Computed values

[HSE06 on r2SCAN geometries] amorphous phase of In-Ga-Zn-O with 1:1:2 cation stoichiometry, Zn atom (bonded to 4 O and 1 H; to 5 O without the defect; 1.77 Å from the defect) at interstitial H (charge -1; as H on metal; nearest metals Zn at 1.8 Å, Zn at 1.8 Å, Zn at 2.5 Å, Zn at 2.7 Å and In at 3.0 Å) (remark: such values missed their lab check; a learned potential made the glass; usually not the lowest form at this charge): nuclear quadrupole coupling constant C_Q of ⁶⁷Zn = 17.8 MHz
[HSE06] Sb on Si's site near the interface of SiO2 on Si0.75Ge0.25(001) strained to Si, 1.7 Å into the amorphous SiO2 from interface 1, at a site bonded to 4 O (remark: one site in one model): net magnetic moment (spin only) in charge state 0 = 1 Bohr magnetons, nearest-neighbour distance of the Sb atom (Sb–O), q = 0 = 1.936 Å, atomic charge of Sb in the intrinsic atomic orbital basis, charge state 0 = 1.54 e, maximum Hirshfeld spin moment on a single atom (Si), charge state 0 = 0.39 Bohr magnetons
[r2SCAN] rutile TiO2 (P42/mnm), Mg on Ti's site next to a vacancy of O, charge 0: Bader partial charge q on one oxygen atom lying 2.0 Å from the defect center = -1.24 e, average net Bader charge of 2 oxygen atoms at a distance of 2.2 Å from the defect centre = -1.19 e, Bader partial charge q on one oxygen atom lying 2.3 Å from the defect center = -1.18 e, Bader partial charge q on one titanium atom lying 2.6 Å from the defect center = 2.26 e, average net Bader charge of 5 oxygen atoms at a distance of 3.0 Å from the defect centre = -1.19 e, Bader partial charge q on one titanium atom lying 3.1 Å from the defect center = 2.26 e
[RPBE at r2SCAN's lattice] 4H-carborundum (P63mc, no. 186), Si vacancy complexed with a P-on-Si substitution (V(Si)–P(Si)), 4H polytype, charge -3, Cs symmetry (remark: the defect has a further local mode, which wasn't calculated): shortest P–C bond length at the defect = 1.702 Å
[rev-vdW-DF2] MoH adsorbed on Mo/Si-terminated tetragonal MoSi2(110): Bader net charge Q_ads = -0.41 e, work-function difference between the surface with and without the adsorbate, one adsorbate per 1.25 nm² = -0.25 eV, maximum harmonic vibrational wavenumber of the adsorbate = 1293 cm-1
[PBEsol on HSE06 geometries] o-hafnium(IV) oxide (Pca21, no. 29), N-on-O substitution complexed with a C-on-O substitution (N(O)–C(O)), charge 0, spin 1/2, on the O site with 4 Hf at a mean 2.18 Å and the O site with 4 Hf at a mean 2.18 Å, about C1 symmetry, nucleus: N with 1 C at 1.45 Å and 4 Hf at 2.13 to 2.53 Å, part of the defect, 1.45 Å from the atom with the most spin (remark: the electron may be partly the host's own): isotropic ¹⁴N hfcc = 1.23 MHz, dipolar hyperfine coupling T of ¹⁴N (A∥ = A_iso + 2T) = 7.36 MHz, Voronoi spin population of the atom = 0.159 electrons
[PBEsol on rescaled r2SCAN geometries] Rh (Fm-3m), free-standing 3.08 nm thick (111) film, 14 atomic layers, with 8 O atoms/nm² adsorbed in an ordered layer on the top face, 300 K, current along [1-21] (remark: not checked against measurements): conductance per unit width in the ballistic limit = 62.5 G₀/nm, area-normalized ballistic conductance = 1.58 ×10¹⁵ S/m², ballistic G/A as a fraction of the bulk value = 0.682, σ/σ_bulk in the constant relaxation time approximation with τ = τ_bulk = 0.514
[DD-PBE0] O at an interstitial site in amorphous In-Ga oxide (In:Ga = 1:5 at. ratio), at a site where it rests at charge 0 as a peroxide ion, with O bonded to Ga at 1.97 Å, Ga at 2.01 Å, and O bonded to Ga at 1.92 Å, Ga at 2.02 Å (remark: a learned potential made the glass; not checked against measurements, and a related check on crystals missed; a single hole may be bound too weakly; one site in one model; includes a lasting rearrangement of the glass; a lower form of another sort isn't counted): effective electron–electron correlation energy U = -1.90 eV
[optB86b-vdW on r2SCAN geometries] molybdenum monocarbide (P-6m2, no. 187), interstitial Be diffusion (remark: not checked against measurements): migration barrier within the (001) plane = 4.39 eV, upper-bound activation energy for migration in three dimensions = 5.91 eV, solution energy at the highest saddle point, relative to bulk Be = 4.81 eV
[r2SCAN+rVV10 on rev-vdW-DF2 geometries] clean β-Ga2O3(010), ordered monolayer of the sulfonic acid C8H18O3S (R-SO3H → RSO3* + H*, R = octyl, H* on a surface anion), 4.37 molecules per nm², 3 per cell (remark: this kind of calculation missed its lab check; such changes were mostly too negative): work function change upon coating (vacuum level shift, no band bending) = -1.18 eV
[PBEsol ΔSCF on r2SCAN+rVV10 geometries] clean α-Al2O3(0001), C atom (in C2H6ClSi; bonded to 3 H and Si; C-Si 1.83 Å) of reacted SiMe2Cl2 (split into C2H6ClSi (on O) and Cl (on Al)), coverage 0.73 per nm² (remark: its lab check passed, but had no case like this; other products may be lower): BE(C 1s) relative to E_vac of the surface prior to adsorption (single-line experimental calibration) = 288.66 eV
[r2SCAN+rVV10] Cl-covered GaN(10-10) at a coverage of 4.1 Cl atoms/nm², starting from the clean surface, 0.99 nm² cell: mean net atomic charge (Bader) of added Cl with 1 N neighbours = -0.04 e, d_Cl-N (avg.), added Cl bound to 1 N = 1.776 Å
[r2SCAN with half a core hole] amorphous phase of In-Ga-Zn-O with 1:3:6 cation stoichiometry, O atom (neighbours Ga at 1.83 Å (which has 4 O), Ga at 1.89 Å (4 O), In at 2.25 Å (6 O)), defect-free, quenched sample 5, 1 eV broadening, energy scale calibrated to ZnO's measured peak (remark: such values missed their lab check; a learned potential made the glass): O K-edge absorption threshold (taken at a cross-section of 0.25 Mb) = 532.58 eV, centre of gravity of the oxygen K-edge X-ray absorption spectrum over 528–548 eV = 538.89 eV, O K-edge XAS peak position (1st of 3 peaks) = 534.5 eV, O K-edge absorption peak energy (2nd of 3 peaks) = 536.6 eV, O K-edge absorption peak energy (3rd of 3 peaks) = 545.1 eV
[rev-vdW-DF2] Si(111), with one OH on each top Si atom, ordered monolayer of the silanetriol C10H7F17O3Si (O-H* + R-Si(OH)3 → O-Si(OH)2R* + H2O, R = 1H,1H,2H,2H-perfluorodecyl), 3.13 molecules per nm², 2 per cell (remark: this kind of calculation missed its lab check; the silanes aren't cross-linked): film thickness from the topmost atom of the uncoated substrate to the topmost atom of the monolayer, ignoring hydrogen = 13.1 Å
[RPBE//rev-vdW-DF2] the reaction SiH3Cl* → SiH3* + Cl* on Ni/Si-terminated NiSi(111) precovered with 2.6 PF3 per nm², 1.16 nm² cell (remark: any barrier to entering the layer is left out): transition-state energy relative to the gas-phase reactant = 1.23 eV
[harmonic transition-state theory on rev-vdW-DF2] dissociation of Hf(CH3)* into Hf(CH2)* and H* on the Si-terminated HfSi(210) surface (lattice parameters b < c < a) (remark: this method missed its lab check on barriers): log10 of the forward rate constant in s⁻¹ at 200 °C = 3.3, log10 of the forward rate constant in s⁻¹ at 300 °C = 5.0, log10 of the forward rate constant in s⁻¹ at 400 °C = 6.2, log10 of the site-normalized backward rate constant in s⁻¹ at unit coverages, 300 °C = 8.2
[HSE06-D3(BJ)//r2SCAN+rVV10 with a CCSD(T) cluster correction] dried amorphous SiO2, with strained, exposed Si and 1.4 free OH per nm², reaction O-H* + InMe3 → O-InMe2* + CH4 (first ligand exchange), 1.45 nm² cell (remark: not checked against measurements; one patch of a glass that a learned potential made): final-state energy with the by-product desorbed, referenced to the isolated reactants = -1.76 eV, energy change on going from infinitely separated reactants to surface-bound products, before any desorb = -1.91 eV, E_des of the gas-phase product = 0.15 eV
[r2SCAN+rVV10] rock salt Al0.75Sc0.25N with Zn on 2.08% of the cation sites and Hf on 2.08% of the cation sites, stress-free, one quasi-random Al34Sc12HfZnN48 cell: Hf effective coordination number = 5.9, mean bond length around Hf = 2.130 Å, N effective coordination number = 5.8, mean bond length around N = 2.084 Å
[r2SCAN+rVV10] amorphous Si2N2O surface bearing 1.7 NH2 groups, 3.4 OH groups and 3.4 NH groups per square nanometer, etch step (*O)SiF3 + HCl(g) → *OH + SiClF3(g) (HCl breaking the last Si-O back bond; once the site has reacted with 2 HF; the site also has a dative bond to *NH2), at the Si that starts bonded to F at 1.64, F at 1.64, F at 1.67, N at 1.75 and O at 1.77 Å, whose 1.77 Å bond breaks, 1.18 nm² cell (remark: one patch of a glass that a learned potential made; one site of one small amorphous model; the reference surface relaxed to a lower form; the surface is metastable, as it has a lower form): Hirshfeld charge of the reacting Si in the TS = 0.50 e, Hirshfeld charge of the reacting N in the TS = -0.31 e, Hirshfeld charge of the reacting Cl in the TS = -0.06 e, Hirshfeld charge of the reacting H in the TS = 0.07 e
[rev-vdW-DF2] the reaction HCOOH* → HCO* + OH* on Ru(10-15) precovered with 8.9 O per nm², 1.35 nm² cell (remark: this method missed its lab check on clean surfaces' barriers; the barrier may be too high, as the path starts above the reactants' lowest state; the layer rearranges into a higher form than its reference, and a lower one may exist; the search may have missed a lower arrangement of the layer): forward activation barrier from the adsorbed reactant = 1.27 eV, transition-state energy relative to that on the clean surface, both referenced to the gas phase = 1.16 eV
[PBEsol] amorphous InGaZnO4 with 6.9 OH per nm², band of the bend of OH bonded to Ga (one mode per cell) at the reacting site before the step O-SiH2(NHtBu)* + H2O → O-SiH2(OH)* + tBuNH2 (earlier: SiH2(NHtBu)2 binds at O-H and loses NHtBu as tBuNH2), 1.2 nm² cell (remark: not checked against measurements; one small patch, and a learned potential made the glass): IR intensity per cell from the dynamic dipole normal to the surface = 1.9 km/mol
[LDA] polar orthorhombic Hf0.25Zr0.75O2 (space group 29) with cation-site Al at 12.5% and compensating O vacancies on 3.12% of the O sublattice, stress-free, one quasi-random Zr21Hf7Al4O62 cell (remark: a more distorted form of the stress-free polar phase is lower): mean strain-clamped static permittivity, electronic plus ionic = 26.1, ε_a at fixed strain (static, long axis) = 20.3, low-frequency dielectric constant along [010], clamped cell = 25.8, static k value along the polar c axis at fixed strain = 32.1
[r2SCAN] amorphous phase of In-Ga-Zn-O with 2:3:1 cation stoichiometry, O atom (bonded to 1 In and 2 Ga; 3.03 Å from the defect) at interstitial H (charge -1; as H on metal; nearest metals Zn at 1.6 Å, Zn at 1.8 Å, In at 2.6 Å, Ga at 3.1 Å and Ga at 3.4 Å) (remark: such values missed their lab check; a learned potential made the glass; usually not the lowest form at this charge; includes a lasting rearrangement of the glass): NQCC C_Q for ¹⁷O = 4.35 MHz, quadrupolar asymmetry parameter η_Q = 0.40
[PBEsol] Ta diffusion along the coincidence interface of Ru(0001) with Ti-terminated TiN(111), matched at 16:13 surface cells, rotated by 13.9°, TiN strained by 0.3% and 0.3% (remark: the same calculation in r2SCAN missed its lab check; an idealized interface): energy of the segregated solute minus that at its most stable site in bulk Ru = -0.19 eV
[B2GP-PLYP-D3(BJ)//ωB97X-D3(BJ)] gas-phase dissociation SeMe(OSiMe3) → SeMe + OSiMe3 (remark: not checked against measurements): bond strength (BDE, 0 K) = 2.83 eV
[rev-vdW-DF2] reaction SiOC(CH3)(CHC(CH3)(O))* → acac* + Si* on Sc/Si-terminated ScSi(010) (axes c < a < b), acac: acetylacetonate (remark: this method missed its lab check): forward activation barrier from the adsorbed reactant = 0.18 eV
[ωB97M-V//ωB97X-D3(BJ)] the gas-phase ligand exchange Ti(N(CH3)2)4 + BCl3 → Ti(N(CH3)2)3Cl + BCl2N(CH3)2 (remark: not checked against measurements): enthalpy of reaction at 298 K = -175.1 kJ/mol, Gibbs free energy of reaction at 100 °C and 1 bar = -175.7 kJ/mol, Gibbs free energy of reaction at 200 °C and 1 bar = -176.4 kJ/mol, Gibbs free energy of reaction at 300 °C and 1 bar = -177.1 kJ/mol, Gibbs free energy of reaction at 400 °C and 1 bar = -177.9 kJ/mol
[HSE06] C-type yttrium sesquioxide, Ca-on-Y substitution complexed with an Al-on-Y substitution (Ca(Y)–Al(Y)), charge 0, spin 1/2, on the Y site with 6 O at a mean 2.28 Å and the Y site with 6 O at a mean 2.28 Å, about C1 symmetry, nucleus: O with 4 Y at 2.23 to 2.35 Å, 2.81 Å from the atom with the most spin (remark: a lower, rearranged state exists): isotropic ¹⁷O HFCC = -10.3 MHz, uniaxial hyperfine constant b of the oxygen-17 nucleus (A∥ = a + 2b) = -7.90 MHz, ¹⁷O quadrupolar coupling constant C_Q = 0.87 MHz, electric field gradient asymmetry parameter = 0.25, Voronoi spin population of the atom = 0.043 electrons, site-projected net spin of s character (PAW sphere) = 0.002 electrons
[ωB97X-D3(BJ)] transition state of the gas-phase oxidative addition Rh(MeCp) + CH3OH → RhH(CH3O)(MeCp), triplet path: imaginary frequency ν‡ (absolute value) = 1192 cm-1, Hirshfeld fragment charge (first reactant) = 0.14 e, integrated spin density on the atoms of reactant 1 = 1.71
[HSE06 on r2SCAN+rVV10 geometries] TiO2 in the rutile structure with In on 2 of the Ti sites and H on 2 of the interstitial sites in 8 formula units, lowest arrangement found, stress-free, space group Pm (remark: not checked against measurements): calculated E_gap = 3.96 eV
[r2SCAN+rVV10] anatase TiO2 with 2 Ga for Ti and 1 O vacancy in 24 formula units, lowest arrangement found, stress-free, space group Pm, the ideal anatase cell's axes a ≤ b (remark: this method missed its lab check): soft phonon frequency for polarization along a = 253 cm-1, frequency of the soft mode polarized along b = 235 cm-1, frequency of the soft mode polarized along c = 330 cm-1, fractional soft-mode contribution to ε_ion along a = 0.40, proportion of the ionic dielectric response along b arising from the soft phonon = 0.25, soft-mode fraction of the ionic dielectric constant along c = 0.26
[ωB97X-D3(BJ)] gaseous Ni(NH2)Cl: dipole moment = 4.16 D